CsI2Cl5 [P-1] by r²SCAN+rVV10 => pressure dependence of the mean index of refraction d⟨n⟩/dP 99.60 10⁻³ per GPa, maximum acousto-optic figure of merit M_2 for longitudinal waves 449.87 10⁻¹⁵ s³/kg, maximum n⁷p²/(ρv) for Brillouin scattering 3301.4 10⁻⁹ m² s/kg